DFT results

4H-SiC (P63mc), Be on Si's site next to P on C's site, 4H polytype, charge +1, on the Si site with 4 C at 1.89 to 1.90 Å and the C site with 4 Si at 1.89 Å
functional: r²SCAN
remark: such values missed their lab check; the ground state's spin is unsure
initial-state C 1s binding-energy shift from the perfect crystal (one atom 5.1 Å from the defect's centre): 0.47 eV